Calculations on the (110) surface of YSc4N5 (I4/m) (20.4 Å film) with PBEsol yield an electron affinity χ of 3.8 eV. With MACE-MPA-0 (machine-learned potential), we obtain for a neutral Ge vacancy (site 1 of 4) in Ge4S2SeTe (Pm) (32-atom cell, from the pure elements) (remark: doubtful: it includes the strain energy of another functional's geometry) a formation energy E_f of 0.5 eV. Calculations on a 2D form of 4H(b)-Se2Ta (layer number N = 1) with PET-OMat-S (machine-learned potential) (remark: doubtful: it includes the strain energy of another functional's geometry) yield a formation energy per atom of -0.8 eV per atom. Calculations on a (110)-oriented tetragonal S2Si surface (I-42d) (film thickness 8.0 Å) with PBEsol (remark: doubtful: it includes the strain energy of another functional's geometry) yield an E_surf of 0.8 J/m². Calculations on tetragonal ordered Zr0.5Hf0.5O2 (I41/a) with LDA yield a volume of 11 Å3/atom. With r2SCAN, we obtain for rhombohedral ordered InP0.5As0.5 (R-3m) a length of lattice vector a of 3.934 Å and a length of lattice vector c of 19.58 Å. With LDA, we obtain for the (11-20) surface of GaAlN2 (P3m1) (9.5 Å film) an IP of 6.1 eV. With PBEsol, we obtain for a neutral vacant N site (next to 4 Al) in trigonal AlAsGaN (P3m1) (supercell of 32 atoms) a DOS near E_F (about ±0.4 eV) of 0.181 states/eV per atom. With PBE, we obtain for trigonal ordered CuIn0.5Al0.5Se2 (P-3m1) a length of lattice vector a of 3.956 Å and a length of lattice vector c of 14.75 Å. Calculations on the (10-10) surface of C14 SrMg2 (P63/mmc) (5.6 Å film) with PBE yield a DOS near E_F (about ±0.2 eV) of 0.851 states/eV per atom. With r2SCAN, we obtain for K substituting for Na in NaAlI4 (Pnma) (1 in 4) a substitutional energy of -0.6 eV. With r2SCAN, we obtain for a (100)-oriented tetragonal Ag2HgSiTe4 surface (I-42m) (film thickness 15.7 Å) an IP of 5.6 eV. With PET-OMAD-S (machine-learned potential), we obtain for a neutral Hg-on-Cd antisite in tetragonal ordered Cd0.5Hg0.5Te (P-4m2) (32-atom host supercell, chemical potentials taken from the elemental phases) a formation energy E_f of 0.5 eV. With r2SCAN, we obtain for Sb substituting for Sn in SnGe2Te3 (Cm) (1 in 4) a length of lattice vector a of 7.758 Å and a unit-cell parameter b of 4.267 Å. Calculations on the (100) surface of rutile SnO2 (P42/mnm) (4.8 Å film) with PBEsol yield an avg. NN distance r_NN of 2.019 Å, a film thickness t from the outermost nuclear positions of 4.459 Å and a minimum interatomic distance of 2.013 Å. Calculations on a 2D form of ordered SnPtSe1.5S2.5 with PBEsol yield a ΔE_mix vs. isostructural 2D SnPtS4 and 2D SnPtSe4 of 14.96 meV atom⁻¹.